{"compound": "CaY2ZrO6", "space_group": "R3, #146", "method": "r2SCAN", "magnetization M [μB per atom]": 0.0}